First-principles data

When an O atom (bonded to 3 Ga; 3.08 Å from the defect) (the highest in coupling of 3 such) at an O vacancy (charge 0; the missing O was bonded to 3 Ga; nearest metals Ga at 1.3 Å, Ga at 1.8 Å, Ga at 1.9 Å, Ga at 3.2 Å and Ga at 3.4 Å) in a-Ga₂O₃ is calculated with r2SCAN (remark: such values missed their lab check; a learned potential made the glass; includes a lasting rearrangement of the glass), the ¹⁷O C_Q is 6.52 MHz and the η_Q is 0.31.